[r2SCAN+D3(BJ)] Bi₄Sb₂SeTe₈ (P3m1), neutral tellurium monovacancy (site 2 of 8), 45-atom cell: average outward movement of the atoms coordinating the defect site = -0.137 Å, largest displacement magnitude among host-lattice atoms = 0.452 Å
[r2SCAN] Fe3PtPdNi3 (P4mm), neutral Pt-on-Pd antisite, 32-atom cell: average outward movement of the atoms coordinating the defect site = 0.001 Å, largest displacement magnitude among host-lattice atoms = 0.013 Å
[r2SCAN+rVV10] Pt₄SSe₅Te₂ (P1), neutral antisite platinum on the selenium sublattice (site 3 of 5), 24-atom cell: average outward movement of the atoms coordinating the defect site = -0.056 Å, largest displacement magnitude among host-lattice atoms = 0.191 Å
[r2SCAN] Sn₅Ge₅Si₂ (Cm), neutral antisite silicon on the germanium sublattice (next to 2 Ge and 2 Sn), 36-atom cell: average outward movement of the atoms coordinating the defect site = -0.040 Å, largest displacement magnitude among host-lattice atoms = 0.041 Å
[r2SCAN] Al₃TiZr₂ (P6₃/mmc), neutral titanium monovacancy, 36-atom cell (remark: doubtful: a label or description may not fit the structure that was computed): average outward movement of the atoms coordinating the defect site = -0.096 Å
[r2SCAN] AgAu₂PdBa₆ (R3), neutral barium monovacancy (site 2 of 2), 30-atom cell: average outward movement of the atoms coordinating the defect site = -1.270 Å, largest displacement magnitude among host-lattice atoms = 4.367 Å
[r2SCAN] PdGeS (Pca21), neutral Ge vacancy, 24-atom cell: average outward movement of the atoms coordinating the defect site = -0.016 Å, largest displacement magnitude among host-lattice atoms = 0.305 Å
[r2SCAN] Pb3SnS2Se2 (Pmm2), neutral S vacancy (site 1 of 2), 32-atom cell: average outward movement of the atoms coordinating the defect site = -0.088 Å, largest displacement magnitude among host-lattice atoms = 0.351 Å
[r2SCAN] Na2CdSnO4 (P2/m), neutral Sn-on-Cd antisite, 32-atom cell: average outward movement of the atoms coordinating the defect site = -0.165 Å, largest displacement magnitude among host-lattice atoms = 0.179 Å
[r2SCAN+D3(BJ)] IrNiSe4 (C2/m), neutral Se vacancy (next to 2 Ir and 1 Ni), 36-atom cell: average outward movement of the atoms coordinating the defect site = 0.039 Å, largest displacement magnitude among host-lattice atoms = 0.098 Å
[r2SCAN] Ti₄N (Cmmm), neutral titanium monovacancy (15-fold site), 30-atom cell: average outward movement of the atoms coordinating the defect site = 0.069 Å, largest displacement magnitude among host-lattice atoms = 0.089 Å
[r2SCAN] AlMoTa₂N₂ (P4/nmm), neutral tantalum monovacancy (site 2 of 2), 48-atom cell: average outward movement of the atoms coordinating the defect site = 0.073 Å, largest displacement magnitude among host-lattice atoms = 0.310 Å
[r2SCAN] Zn₃MgS₂Se₂ (Pm), neutral antisite magnesium on the zinc sublattice (site 3 of 3), 32-atom cell: average outward movement of the atoms coordinating the defect site = 0.078 Å, largest displacement magnitude among host-lattice atoms = 0.090 Å
[r2SCAN+D3(BJ)] ZrSSe (P2/m), neutral sulfur monovacancy, 24-atom cell: average outward movement of the atoms coordinating the defect site = 0.370 Å, largest displacement magnitude among host-lattice atoms = 0.376 Å
[r2SCAN] AlIr₂TiY (I4̄m2), neutral iridium monovacancy, 25-atom cell: average outward movement of the atoms coordinating the defect site = 0.044 Å, largest displacement magnitude among host-lattice atoms = 0.071 Å
[r2SCAN] Y₄Sb₃Bi (Pm3̄m), neutral antisite antimony on the bismuth sublattice, 32-atom cell: average outward movement of the atoms coordinating the defect site = -0.026 Å, largest displacement magnitude among host-lattice atoms = 0.026 Å
[r2SCAN] PtCo₄Fe₃ (I4/mmm), neutral antisite cobalt on the iron sublattice (14-fold site), 32-atom cell: average outward movement of the atoms coordinating the defect site = -0.006 Å, largest displacement magnitude among host-lattice atoms = 0.013 Å
[r2SCAN] Sn₂Pd₆P (P31m), neutral palladium monovacancy (10-fold site), 27-atom cell: average outward movement of the atoms coordinating the defect site = -0.002 Å, largest displacement magnitude among host-lattice atoms = 0.153 Å
[r2SCAN] Al₂Ga₄Ag₂Mg₃ (P3̄m1), neutral gallium monovacancy (10-fold site), 44-atom cell: average outward movement of the atoms coordinating the defect site = -0.099 Å, largest displacement magnitude among host-lattice atoms = 0.516 Å
[r2SCAN] CrVMg₆O₈ (P4/mmm), neutral magnesium monovacancy (site 1 of 3), 32-atom cell: average outward movement of the atoms coordinating the defect site = 0.120 Å, largest displacement magnitude among host-lattice atoms = 0.154 Å
[r2SCAN] Ti6InBi (Amm2), neutral Ti vacancy (site 3 of 4), 32-atom cell: average outward movement of the atoms coordinating the defect site = -0.012 Å, largest displacement magnitude among host-lattice atoms = 0.125 Å
[r2SCAN] Ga₄Co₂Hf₃ (P3), neutral antisite hafnium on the gallium sublattice (12-fold site), 27-atom cell: average outward movement of the atoms coordinating the defect site = 0.044 Å, largest displacement magnitude among host-lattice atoms = 0.127 Å
[r2SCAN] Rh₁₂Zr₃Sc (P4/mmm), neutral rhodium monovacancy (site 1 of 5), 32-atom cell: average outward movement of the atoms coordinating the defect site = -0.019 Å, largest displacement magnitude among host-lattice atoms = 0.034 Å
[r2SCAN] GaNiV (I4mm), neutral antisite vanadium on the nickel sublattice, 27-atom cell (remark: doubtful): average outward movement of the atoms coordinating the defect site = 0.031 Å, largest displacement magnitude among host-lattice atoms = 0.039 Å